DFT results

DFT (r2SCAN) run on Sc2CuSb (#38) finished: mean Bader charge (Sc) = 1.50 e, mean Bader charge (Cu) = -1.35 e, mean Bader charge (Sb) = -1.65 e